alpha-aluminum oxide, aluminum self-interstitial (Al_i), charge -2, spin 1/2, about C3 symmetry, nucleus: Al with 3 O at 1.81 Å and 1 Al at 2.25 Å, 4.67 Å from the atom with the most spin
functional: HSE06
remark: the state is in doubt; the isotropic part lacks core polarization
isotropic hyperfine parameter a for ²⁷Al: 15.2 MHz
²⁷Al anisotropic hyperfine constant b (A∥ = a + 2b): 1.17 MHz

aluminum nitride, nitrogen-on-aluminum antisite (N_Al), charge -1, spin 1/2, about Cs symmetry, nucleus: Al with 4 N at 1.87 to 1.95 Å, 2.33 Å from the atom with the most spin, mean of 2 alike
functional: r²SCAN on HSE06 geometries
remark: the isotropic part lacks core polarization
isotropic hyperfine parameter a for ²⁷Al: 14.7 MHz
²⁷Al anisotropic hyperfine constant b (A∥ = a + 2b): 1.76 MHz